Calculated properties

Formula	Symmetry	System	Theory	Remark	Result
(2×1)-reconstructed Si(100) surface with each dimer atom capped by a single H	-	band of the C-C stretch of CH3 bonded to C (the lower in wavenumber of 2 such; 2 modes per cell) at the reacting site after the step Si-H* + Ir(acac)3 → Si-Ir(acac)2* + Hacac, cell area 1.2 nm²	r2SCAN+rVV10	the product may have lower forms	harmonic wavenumber (intensity-weighted mean) 964 cm-1; harmonic wavenumber with D in place of H 875 cm-1
H interstitial in amorphous In-Ga-Mg-O (In:Ga:Mg = 1:1:1)	-	q = +1, H attached to an O that binds Mg at 2.04 Å, Mg at 2.12 Å and In at 2.25 Å, with the second-nearest O 1.6 Å from H	r²SCAN	a learned potential made the glass; this method's wavenumbers just missed their lab check	harmonic O-H stretch wavenumber 3133 cm-1; O-H bond length 0.992 Å; Bader charge of H 0.61 e
a single Al adatom at a B step (with a triangular microfacet) of Zn(0001)	-	-	transition-state theory on r2SCAN+rVV10	this method missed its lab check on barriers; the adatom is metastable, as it's lower once it enters or rearranges the surface; probably depends on the cell's size; the prefactor is assumed, and may be tenfold off	rate per path of hopping on the terrace (25 °C) 8.7e+10 s⁻¹; rate per path of hopping on the terrace (100 °C) 1.9e+11 s⁻¹
clean InAs(110) slab	-	etch step *InCl + Cl2(g) → *InCl-Cl + Cl (on 1 As), where Cl is shared with In (Cl2 splitting its Cl-Cl bond; once the site has reacted with 1 Cl2), 1.57 nm² surface cell	ωB97M-V//r2SCAN+rVV10	not checked against measurements; a barrierless path may exist; a higher saddle may lie on the way; a lower path may exist; the saddle covers only a later part of the step; the saddle covers only part of the step	reverse barrier 0.20 eV
SiFCH₃* → CH₃* + SiF* on Co/Si-terminated CoSi₂(110)	-	-	harmonic transition-state theory on r2SCAN+rVV10//rev-vdW-DF2	the same calculation in rev-vdW-DF2 missed its lab check on barriers	log10 of the forward rate constant in s⁻¹ (200 °C) 2.3; log10 of the forward rate constant in s⁻¹ (300 °C) 4.0; log10 of the forward rate constant in s⁻¹ (400 °C) 5.3; log10 of the backward rate constant in s⁻¹ (300 °C, per site at unit coverages) 1.9
tetrakis(dimethylamino)tin (TDMASn) adsorbed on the bare Pd(111) surface	-	undissociated, 0.95 molecules/nm²	rev-vdW-DF2	partly dissociated, with a bond stretched by over 18%	shortest bond from adsorbate Sn to surface Pd 2.70 Å
single Zr atom on Se-deficient freestanding monolayer GaSe, one Se atom removed from the top surface	-	-	r2SCAN+rVV10	not checked against measurements; a trap on the path costs more to leave; from below, a trap on the path costs more to leave; assumes that the spin changes freely	barrier to pass through the sheet from where it lands (from above) 2.17 eV; barrier to pass through the sheet from where it lands (from below) 0.21 eV
titanium(III) nitride	Fm-3m, No. 225	C bound to the Ti vacancy, C-N coordination number 1, off-lattice host N, incl. vacancy formation, μ_C from diamond, μ_Ti from the pure element	PBEsol on rescaled r2SCAN geometries	not checked against measurements	solution energy (without zero-point energy) 8.11 eV
amorphous InGaO_x (In/Ga = 1/1)	-	Ga atom (bonded to 4 O at 1.79 to 1.91 Å), sample 7, generated by quenching, no defect introduced	HSE06 on r2SCAN geometries	such values missed their lab check; a learned potential made the glass	quadrupole coupling C_Q of ⁷¹Ga 21.6 MHz
(111) face of bare platinum	-	ordered monolayer of the thiol C2H6S (R-SH → RS* + ½ H2, R = ethyl), grafting density 3.75 molecules/nm², 1 per simulation cell	rev-vdW-DF2	this kind of calculation missed its lab check	monolayer thickness (from the uncoated surface's top atom to the molecules', not counting H) 3.7 Å
heavily Nb-doped ZnO (P6₃mc) at a doping level of 5.9×10²⁰ cm⁻³ (1.39% of Zn replaced)	-	periodic neutral doping, host r2SCAN lattice, single mirror plane at the site, without spin-orbit coupling	LAK on r2SCAN geometries	the same calculation in HSE06 missed its lab check; another form is close in energy, and other methods may prefer it	computed change in the band gap (undoped host with as many electrons in jellium) -0.009 eV; rise of the absorption edge (undoped host with as many electrons in jellium) 1.314 eV; optical effective mass (undoped host with as many electrons in jellium) 0.469 m_e; unscreened plasma energy (undoped host with as many electrons in jellium) 1.86 eV
nickel monosilicide	Pnma, No. 62	Os diffusion by exchange with a vacancy, substitutional on the Ni site, paired with a Ni vacancy, b < a < c setting, chemical potentials limited by the elemental phases or spontaneous vacancy formation, competing compounds neglected	RPBE on r2SCAN geometries	the same calculation in r2SCAN missed its lab check; diffusion in real samples may be far faster	activation energy of diffusion with equilibrium vacancies (Ni-rich) 4.72 eV; activation energy of diffusion with equilibrium vacancies (Si-rich) 3.79 eV
O vacancy near the interface of Hf₀.₅Zr₀.₅O₂/SiO₂ on the Si(001) substrate	-	at 0.1 Å from interface 2 into a-Hf₀.₅Zr₀.₅O₂ (first SiO₂/a-Hf₀.₅Zr₀.₅O₂ interface)	TASK	one site in one model; shallow levels aren't counted; the defect moves or rebonds away from this site; includes a wider rearrangement of the stack; a lower structure may be missing	stable charge across the gap of Si 2 e
pristine amorphous Al₂O₃ surface	-	one impact of a neutral 25 eV H atom, at normal incidence, aim 0.1 Å from the highest Al, passing 0.10 Å from Al 0.5 Å beneath the top and 1.69 Å from O at the top, slab at T = 0 K, depths relative to the highest host atom (positive below, negative above)	r2SCAN molecular dynamics	one trajectory, not a mean; a learned potential made the glass	depth of the projectile (at 0.1 fs) -2.66 Å; depth of the projectile (at 1 fs) -2.03 Å; depth of the projectile (at 1.9 fs) -1.40 Å; depth of the projectile (at 2.9 fs) -0.78 Å; depth of the projectile (at 4.1 fs) -0.17 Å; depth of the projectile (at 4.5 fs) -0.21 Å
the gas-phase dissociative electron attachment e⁻ + BMe2(NHtBu) → BMe(NHtBu) + CH3⁻	-	-	CCSD(T)//ωB97X-D3(BJ)	not checked against measurements	thermochemical threshold energy at 0 K 4.23 eV
reaction [Mn(H₂O)₆]³⁺ + C₃H₂O₄²⁻ ⇌ [Mn(C₃H₂O₄)(H₂O)₄]⁺ + 2 H₂O in aqueous solution	-	ligand, in any protonation state: malonate	ωB97M-V/C-PCM//B3LYP-D4 with no outer waters	the same calculation in ωB97M-V/SMD missed its lab check	log10 of the binding constant at 25 °C 49.3